Simulation summary

When the P-N pair (PSi–NO) in α-quartz silicon(IV) oxide (P3221, trigonal) (C1 geometry, q = +1) is calculated with r²SCAN, the mean distance from P to 3 O neighbours (for the defect's P) is 1.536 Å, the bond length N-P (at the defect) is 1.613 Å and the net spin moment is 1 μB.